At the spin-polarized r2SCAN+rVV10 on geometries relaxed without spin level, a short-circuited RuO₂(100)/Hf₀.₅Zr₀.₅O₂(001)/RuO₂(100) capacitor with a polar Pca2_1 film and O-terminated electrodes (8 cation planes thick, ordered alloy, rutile RuO2 strained to fit the film, abrupt single-domain model, polarization counted from cubic fluorite, with 1/2 O removed for each outermost cation at its top interface, polarized toward the top interface, polarity named as it started) (remark: not checked against measurements; the film didn't stay uniform, so its phase and any polarization are only the starting ones; the relaxation didn't fully converge; an electrode reconstructed; an energy is sensitive to spin; the reference film became distorted at an interface; includes any change in the interface's reconstruction) shows an O extraction energy from the stoichiometric interface (μ_O from O₂ at 0 K, no correction applied) of 3.42 eV per O removed.

At the ωB97M-V/SMD//B3LYP-D4 level, the third transition state in the aqueous cleavage of the Si-O bond of Si(OSiH3)(OH)F-OSiH3 (a cluster model of SiO2) by two HF (3 further explicit waters, etchant at 1 mol/L, its parts already together, associative path; at this point: Si-O breaks) shows a Wiberg bond index of the Si–O bond to the leaving group of 0.21, an IAO-derived charge of the silicon center of 2.00 e and an IAO atomic charge on the departing O atom of -0.87 e.

According to r2SCAN on HSE06 geometries, a Ga–F defect pair (Ga_Al–F_O) in theta-aluminum(III) oxide (charge 0, spin 1/2, on the Al site with 4 O at a mean 1.77 Å and the O site with 3 Al at a mean 1.83 Å, about Cs symmetry, nucleus: O with 3 Al at 1.76 to 1.88 Å, 3.19 Å from the atom with the most spin, mean of 2 alike) (remark: this charge is never the stable one) has a ¹⁷O quadrupole coupling constant of 2.99 MHz and a net spin within the atom's Voronoi cell of 0.026 electrons.

At the DFT-HSE06 level, a Si dangling bond (backed by three Si) with added S near the interface of SiO2 on Si0.75Ge0.25(001) strained to Si (d_int = 0.8 Å (in Si₀.₇₅Ge₀.₂₅, from interface #2)) (remark: one site in one model; one charge is only metastable; a lower structure may be missing; the passivant also bonds to other atoms; the defect moves or rebonds away from this site; a nearby site is lower; its depth differs with its charge; this method missed its lab check) shows an energy of the 0/-1 transition level relative to the valence-band edge of Si₀.₇₅Ge₀.₂₅ of 1.26 eV.

At the DFT-HSE06 level, a Hf–Hf defect pair (Hf_Ge–Hf_Ge) in alpha-quartz germanium(IV) oxide (space group P3₁21) (charge +1, spin 1/2, about C1 symmetry, nucleus: Hf with 5 O at 1.92 to 2.28 Å, part of the defect, 2.13 Å from the atom with the most spin) (remark: a lower, rearranged state exists; the isotropic part lacks core polarization) shows a ¹⁷⁷Hf isotropic hyperfine parameter a_iso of -30.1 MHz and a dipolar ¹⁷⁷Hf hyperfine coupling constant T (A∥ = a_iso + 2T) of -0.54 MHz.

At the HSE06 on r2SCAN geometries level, cubic BN (F-43m) with C at 6.25% of the N positions and a dopant density of 5.3 × 10²¹ /cm³ (periodic charge-neutral doping, pristine r2SCAN lattice constants, SOC not included) (remark: this method missed its lab check) shows a calculated Δ(E_C − E_V) on doping for the host-like band edges of -0.517 eV.

According to rev-vdW-DF2, the sublimation of solid Dy(C₅H₅)₂Cl to gaseous Dy(C₅H₅)₂Cl (chain structure, space group P212121, 4 formula units per primitive cell) (remark: this method missed its lab check on differences between like compounds; this functional's sublimation energies depend on the pseudopotentials) has a ΔE_sub (static, no vibrations) of 180.6 kJ/mol and a sublimation enthalpy ΔH_sub at 298 K of 174.0 kJ/mol.

At the LC-ωPBE level, a Ga dangling bond (backed by two As and one O) near the interface of Al2O3 on cation-terminated In0.5Ga0.5As(001) (0.5 Å into the In0.5Ga0.5As from interface 1, the upper cation-terminated (001) face of In0.5Ga0.5As against Al2O3, total charge 0, reaction: Ga• + HF → Ga-F + H) (remark: one path at one site in one model; the released atom ends up bonded, not free; an end point may not be fully relaxed; more than one step, with one saddle converged; not checked against measurements) shows a ΔE_TS vs. DB⁰ + HF(g) of 0.27 eV.

At the transition-state theory on r2SCAN+rVV10 level, a single Al adatom at an A step (with a square microfacet) of Au(111) (remark: this method missed its lab check on barriers; the adatom is metastable, as it's lower once it enters or rearranges the surface) shows a hop frequency per pathway for crossing the descending step at 25 °C of 2e+10 s⁻¹ and a hop frequency per pathway for crossing the descending step at 100 °C of 5.6e+10 s⁻¹.

At the rev-vdW-DF2 level, subsurface interstitial N under the Si-terminated MnP-type RhSi(011) surface (cell axes ordered b < a < c, 10.1 atoms/nm² of N (8 per cell), weakest-bound adatom at its most stable site no deeper than 2.15 Å, remaining adatoms on the surface) (remark: a whole plane shifted sideways, so it may depend on the slab's size; in this small cell a structure with slid planes lies lower) shows a vertical position of N above the clean surface's outermost atoms of -0.45 Å, a N–Si NN distance of 1.74 Å, a N–Rh NN distance of 2.06 Å, a distance between N and its nearest N neighbour in the adsorbed layer of 2.75 Å and a QTAIM charge of N of -1.65 e.

According to transition-state theory on r2SCAN+rVV10, the reaction Si-O + NH3 → Si-NH2 + H-O of one molecule with one Si-O bond in Y₂Si₂O₇ in non-crystalline form (for cleavage of one typical Si–O bond of length 1.64 Å, Si center bound to 4 O, departing O bound to 1 Si and 2 Y, angles at O of 121° and 128° to the bond) (remark: not checked against measurements; a learned potential made the glass; other bonds change too; the highest of 4 saddles; the H passes by way of another atom; includes the molecule's move from another atom, where it may react more easily; rough, as the saddle's unstable mode wasn't resolved; a higher saddle may lie on the way; no tunnelling or back reaction) has a log10 of the frequency factor in s⁻¹ at 25 °C, zero-point term included of 13.0, a log10 of the frequency factor in s⁻¹ at 400 °C, zero-point term included of 12.6 and a log10 of the frequency factor in s⁻¹ at 900 °C, zero-point term included of 12.4.

According to PBEsol at r2SCAN's lattice, a H–Ge defect pair (Hᵢ–Ge_La) in hexagonal lanthanum sesquioxide (q = +2, point group C1) has a H–O bond length at the defect of 1.002 Å and a H···O distance from the defect H atom to the nearest acceptor it points toward of 1.747 Å.

At the PBEsol ΔSCF on r2SCAN+rVV10 geometries level, an O atom (bonded to H and C; donating an H bond to O) of intact adsorbed hexafluoroacetylacetone (enol) on clean anatase-TiO₂(101) slab (adsorbed at a surface density of 0.86 × 10¹⁴ per cm²) (remark: not checked against measurements; at best metastable, as a reacted form is lower) shows an O 1s CLS relative to the O bonded to H and C in gas-phase hexafluoroacetylacetone (Hhfac) of -2.14 eV.

At the HSE06 + transition-state theory with a kT/h prefactor level, missing O atom near the interface of amorphous ZrO₂ with amorphous Al₂O₃ (0.6 Å into the amorphous ZrO2 from interface 1, total charge +2, reaction: H in the O vacancy + H on a nearby anion → the vacancy + H2) (remark: one path at one site in one model; the vacancy has moved by the end; the products have a lower arrangement; not checked against measurements) shows a log10 k_r (s⁻¹, ZPE-corrected, T = 125 °C) of -0.5 and a log10 k_r (s⁻¹, ZPE-corrected, T = 400 °C) of 5.2.

According to DFT-r2SCAN, the substitutional Cu-S pair (both on Ru sites) in elemental ruthenium (space group P6₃/mmc) (96-site cell, d_pair = 2.36 Å, site-to-site distance 2.71 Å, 4 host neighbors in common) has a change in relaxation volume upon pair formation of 0.0 Å³, a greatest distance moved by a host atom of 0.06 Å, a partial charge on copper from Bader analysis of 0.13 e, a d_min(Cu-Ru) of 2.60 Å, a displacement of Cu from the ideal lattice site of 0.13 Å and a partial charge on sulfur from Bader analysis of -0.58 e.

At the DFT-HSE06 level, a substitutional Cd impurity at the Al site (Cd_Al) in Al₈As₇Sb (space group F4̄3m) (ordered alloy, 16e site, 3 As + 1 Sb neighbours at a mean 2.49 Å, pure elements as reservoirs) (remark: not checked against measurements) shows a formation energy with the Fermi level at midgap of 1.41 eV, a favoured charge state with the Fermi energy at the middle of the band gap of -1 e, an E_f(q = 0, E_F = E_VBM) of 1.50 eV and an E_f(q = -1, E_F = E_VBM) of 2.24 eV.

According to PBEsol on r2SCAN geometries, one impact of a neutral 25 eV Ar atom on Ge(100)-2×1 fully covered by Cl-Ge-Ge-Cl dimers (θ = 0°, impact point 0.1 Å from the uppermost Ge atom, impact parameter 0.70 Å to an Cl at +2.0 Å and 0.10 Å to an Ge at 0 Å relative to the top, T_s = 0 K) (remark: not checked against measurements; not converged with the k-mesh; one trajectory, not a mean) has an energy of the relaxed post-impact slab and all outgoing species at rest, relative to the initial slab plus the isolated projectile of 5.29 eV.

At the r2SCAN+rVV10 level, a PtSSe/SnS₂ stack with the upper layer slid 5/12 of the long diagonal away from AbC CbA stacking, PtSSe uppermost in Se-Pt-S order from the bottom (commensurate cell strained to a common lattice, A/B/C lettering from the lowest plane up, upper case for anions, AbC AcB at a shift of 1/3) (remark: not checked against measurements) shows a relative stacking energy (AbC AcB set to zero) of 10.10 meV per unit cell, a van der Waals gap (distance between facing atomic planes) of 3.180 Å and an electrostatic potential jump from the vacuum below to the vacuum above of -729.3 mV.

According to r2SCAN with a full core hole, an O atom (of a hydroxyl; neighbours In at 2.19 Å (which has 5 O), In at 2.21 Å (6 O); H at 0.972 Å; 0.97 Å from the defect) at interstitial H (charge +1; as a hydroxyl; nearest metals In at 2.4 Å, In at 2.6 Å, Ga at 2.8 Å, In at 2.8 Å and In at 3.0 Å) in a-InGaO (In:Ga = 3:1) (remark: such values missed their lab check; a learned potential made the glass; includes a lasting rearrangement of the glass) has an E_onset(with defect) − E_onset(without defect) for the same atom's O K-edge absorption of 2.10 eV and a shift of the intensity-weighted mean energy of the O K-edge absorption vs. the same atom with the defect absent of 0.75 eV.

At the r2SCAN+rVV10 level, a free-standing (101) film of 6 cation layers cut from tetragonal (P42/nmc) Hf0.5Zr0.5O2 (indexed on a 3.6 × 3.6 × 5.2 Å cell, Hf and Zr in alternate planes, bare, doped with 1 Ca for Hf and 1 O vacancy per 45 Å² cell, dopants in the middle layers) (remark: not checked against measurements; the doped film is only metastable) shows a mean effective co-ordination number of calcium of 7.7, an average length of the bonds formed by calcium of 2.391 Å, an average Bader charge of Ca of 1.60 e, a minimum distance r_min from Ca to the O vacancy site of 4.08 Å and a mean bond-vector change far from the dopant atoms of 0.14 Å.

According to r2SCAN+rVV10, a vacuum-separated Hf₀.₅Zr₀.₅O₂ (001) slab containing 6 cation layers and constructed from the monoclinic structure (space group P21/c) (Hf/Zr alternating planes, 2×1 cell, bare surfaces, 2 In_Hf and 1 V_O per 53 Å² cell, dopants in the surface cation layer of the face whose vacuum level was lower before doping) (remark: this method missed its lab check) has a ΔE_seg(In) relative to the middle of the film, < 0 if favorable of -0.834 eV per In.

According to DD-r2SCAN, Rh on Hf's site in HfZrO4 (space group Pc) (net spin 1 μB at charge 0 and 0 μB at charge -1) (remark: the host also self-traps holes; such barriers missed their lab check, and real ones can be far lower) has a Marcus-theory energy barrier to hole capture, initial charge -1 of 0.48 eV.

At the DFT-HSE06 level, the Cr interstitial (Crᵢ) in rhombohedral barium metatitanate (remark: a lower state may be missing; this method missed its lab check on levels) shows a classical nonradiative multiphonon (NMP) barrier for electron capture in charge state +3 of 0.59 eV.

According to RPBE on rescaled r2SCAN geometries, the S interstitial (Sᵢ) in titanium disilicide (space group Fddd) (preferred site, S from H₂S with H₂ evolution) (remark: not checked against measurements; the lowest interstitial has a host atom off its site, which may take a high barrier to reach) has a dissolution energy neglecting zero-point vibrations of 2.79 eV and a zero-point-corrected dissolution energy (zero-point term from r²SCAN) of 2.71 eV.